[PBEsol] Cl6InK2Li in P4/mmm: crystal density = 2.596 g/cc, mean nearest-neighbor separation = 2.627 Å, a-axis lattice constant = 5.061 Å, c-axis lattice parameter = 10.31 Å, average K-site bond length (4 nearest neighbors) = 3.183 Å
[PBEsol] ordered Sc0.8In0.2N in R-3m, uniaxial strain ∥ [11-20]: -1.5%: volume per atom = 11.4 A^3/atom
[PET-OMat-S (machine-learned potential)] NiPd in R-3m: energy difference ΔE with respect to the P4/mmm phase = 31.12 meV atom⁻¹
[PET-MAD-S 1.6 (machine-learned potential)] PbMgSSe in P3m1: E_f = -0.97 eV atom⁻¹
[PBE+D3(BJ)] SiTeZr in P4/nmm, uniaxial strain ∥ [110]: -2% (remark: without LO-TO splitting): highest optical phonon frequency at Γ = 342 cm^-1
[PBEsol] ordered Sn0.5Ge0.5S in P4/mmm (remark: without LO-TO splitting): highest optical phonon frequency at Γ = 170 cm^-1
[HSE06@PBE] Ba4Nb2O9 in P-3m1: computed E_gap = 4.86 eV
[PET-OMat-S (machine-learned potential)] CoFe3Ni5Pt3 in Pmm2, +3% biaxial strain parallel to (001): E(ε) − E(0) = 15.70 meV atom⁻¹, average in-plane normal stress (+ tensile, − compressive) = 6.428 GPa
[PBEsol] ordered In0.5Ga0.5S in P4/mmm: DOS within ~0.2 eV of EF = 0.370 states/eV per atom, isotropic shear modulus μ (Hill approximation) = 27.77 GPa, Hill-averaged Young's modulus = 73.55 GPa, c11 = 104.9 GPa, c12 = 62.46 GPa, c13 = 39.20 GPa
[AM05] H4K2Mg in I4/mmm, +3.6% biaxial strain parallel to (001): lowest zone-centre optic mode frequency (negative when imaginary) = 98.23 cm^-1, average ε∞ = 3.208, directionally averaged long-wavelength refractive index = 1.791, birefringence (ne − no) = -0.060
[r²SCAN] Al2LiPd in Fm-3m, P = 5 GPa: c44 = 117.5 GPa, isotropic Poisson ratio (VRH) = 0.279, longitudinal sound velocity vl (polycrystalline) = 6.667 km/s, transverse acoustic velocity vT in polycrystalline form = 3.691 km/s, ΘD (elastic) = 515.6 K
[rev-vdW-DF2] CInMgTi in P-6m2 (remark: doubtful: it includes the strain energy of another functional's geometry): E_f = -0.24 eV atom⁻¹
[PET-MAD-S 1.6 (machine-learned potential)] BGaP2 in R3m: lowest zone-centre optic mode frequency (negative when imaginary) = 77.39 cm^-1
[LDA] NiRu2 in Immm: lowest zone-centre optic mode frequency (negative when imaginary) = 183.9 cm^-1
[GLLB-SC] ordered Sn0.5Ge0.5Se0.25Te0.75 in Pm: hole conductivity effective mass (directional harmonic mean) = 0.354 m_e
[PBE+D3(BJ)] 1T-NbSe2, -2% biaxial strain parallel to (0001): DOS within ~0.2 eV of EF = 0.520 states/eV per atom, ⟨vF⟩ = 5.491 10⁵ m/s, E(ε) − E(0) = 9.229 meV atom⁻¹, average in-plane normal stress (+ tensile, − compressive) = -3.780 GPa